Simulation summary

At the HSE06 on r2SCAN geometries level, a Zn atom (bonded to 5 O; to 4 O without the defect; 2.31 Å from the defect) at interstitial H (charge -1; as a hydroxyl; nearest metals Zn at 2.3 Å, Zn at 2.3 Å, Ga at 2.4 Å, Zn at 2.4 Å and Zn at 2.6 Å) in amorphous Ga-Zn mixed oxide with a molar Ga-to-Zn ratio of 1:5 (remark: such values missed their lab check; a learned potential made the glass; it may ionize in a larger cell; metals trap two of the electrons, and in HSE06 such forms are almost never as stable as charge +1) shows a ⁶⁷Zn NQCC (C_Q) of -20.8 MHz.